Computed values

According to TASK, a near-interface H_i at the GaN(0001)/Al$_{2}$O$_{3}$ interface (Al$_{2}$O$_{3}$/GaN(000$\bar{1}$) (N face) interface 2, 3.5 Å into the GaN, 1 N bonded at q = +1, 3 Ga bonded at q = -1) (remark: one site in one model; a metastable level in HSE06; the H stays a proton, with its electrons on the stack's own atoms; its depth differs with its charge; the same calculation in HSE06 missed its lab check) has a thermodynamic charge transition level ε(0/-1) referenced to the GaN valence band maximum of 1.20 eV. At the r2SCAN meta-GGA level, an O vacancy near the interface of SiO2 on GaN(1-100) (5.4 Å into the amorphous SiO2 from interface 2, at a site bonded to 2 Si) (remark: one site in one model; one charge is only metastable; the same calculation in HSE06 missed its lab check) shows a thermodynamic charge transition level ε(+1/0) referenced to the GaN valence band maximum of -0.21 eV. According to r2SCAN meta-GGA, interstitial H near Si$_{3}$N$_{4}$-covered polar faces of GaN (in a-Si$_{3}$N$_{4}$, 2.5 Å from the Si$_{3}$N$_{4}$/GaN(000$\bar{1}$) interface (N face, interface 2), bound to 1 N for q = +1 and 1 Si for q = -1) (remark: one site in one model; a metastable level in HSE06; the H stays a proton, with its electrons on the stack's own atoms; its depth differs with its charge; the same calculation in HSE06 missed its lab check) has a thermodynamic charge transition level ε(0/-1) referenced to the GaN valence band maximum of 1.99 eV.